{"compound": "alpha-Al2O3", "space_group": "R-3c", "system": "Cl on O's site next to Y on Al's site, charge 0, spin 1/2, about C1 symmetry", "method": "HSE", "remark": "this charge is never the stable one", "integrated spin density summed over all Al sites [electrons]": 0.11, "integrated spin density summed over all Cl sites [electrons]": 0.09, "integrated spin density summed over all O sites [electrons]": 0.31, "integrated spin density summed over all Y sites [electrons]": 0.49}
{"compound": "wurtzite aluminum nitride", "system": "(Ga_Al–Mg_Al) defect complex, net charge 0, electron spin 1/2, roughly Cs local symmetry", "method": "DD-PBE0 on HSE06 geometries", "integrated spin density summed over all Al sites [electrons]": -0.01, "integrated spin density summed over all Ga sites [electrons]": -0.01, "integrated spin density summed over all Mg sites [electrons]": 0.02, "integrated spin density summed over all N sites [electrons]": 0.99}